## amorphous Ge₂Se₃
r2SCAN with HSE06's shift results
remark: a learned potential made the glass; this method failed a lab check: Tauc gap, between like materials
theoretical Tauc gap: 1.294 eV